Simulation summary

Within WC, ordered Mg₀.₇₅Zn₀.₂₅Se in R3̄m is found to have a calculated VBM–CBM gap of 0.83 eV.